| formula | symmetry | case | expt. | theory | remark | result |
|---|---|---|---|---|---|---|
| rhombohedral AlGa3InP5 | R3m, No. 160 | - | - | GFN1-xTB (tight binding) | - | volume per atom 23 Å3/atom |
| CsH2PO4 | P21/m | -0.75% biaxial strain in the (001) plane | - | DFT (PBE) | doubtful | hole effective mass (harmonic mean over directions) 5.668 m0 |
| tetragonal Ti4O5 | I4/m, No. 87 | at 6 GPa | - | DFT (PBE) | - | volume per atom 10 Å3/atom |
| InGa5Al2As8 | Cm | - | - | rSCAN | doubtful: it includes the strain energy of another functional's geometry | formation energy per atom -0.5 eV per atom |
| B2 TiRu | Pm-3m | -1.6% biaxial strain in the (110) plane | unstrained TiRu (B2, Pm-3m): band gap 0 eV (a metal, no gap) | DFT (PBEsol) | - | computed E_g 0.0 eV |
| orthorhombic PbK2O3 | Cmcm, No. 63 | - | - | DFT (PBE) | doubtful | hole effective mass (harmonic mean over directions) 2.148 m0 |
| monoclinic Sn2Cu3Ag3 | Pm, No. 6 | uniaxial [010] strain of -0.75% | - | PET-OMAD-S (machine-learned potential) | - | volume per atom 16 Å3/atom |
| trigonal Zn3MgS2Te2 | P3m1, No. 156 | - | - | PET-OMAD-S (machine-learned potential) | - | elastic constant C44 19.96 GPa; ν (Hill average) 0.317; longitudinal wave velocity of the polycrystalline aggregate 4.303 km/s; polycrystalline transverse sound velocity 2.228 km/s; Debye temperature from elastic constants 256.1 K |